Calculated properties

monoclinic ZrO2 (space group P21/c), Mo on Zr's site, charge -1, spin 3/2, about C1 symmetry, nucleus: Zr with 7 O at 2.06 to 2.27 Å, 3.18 Å from the atom with the most spin
functional: r2SCAN on HSE06 geometries
remark: not checked against measurements
quadrupole coupling eQVzz/h of ⁹¹Zr: -21.6 MHz

ZrHfO4 (space group #7), (Sr_Hf–C_O) defect complex, polar orthorhombic phase, Hf and Zr in alternate (001) planes, charge +1, spin 1/2, on the O site with 2 Hf and 2 Zr at a mean 2.19 Å, about C1 symmetry, nucleus: Zr with 6 O at 2.03 to 2.31 Å and 1 C at 2.28 Å, 2.28 Å from the atom with the most spin
functional: DD-PBE0 on HSE06 geometries
remark: this charge is never the stable one
quadrupole coupling eQVzz/h of ⁹¹Zr: 63.9 MHz
net spin on the atom (in its Voronoi cell): 0.094 electrons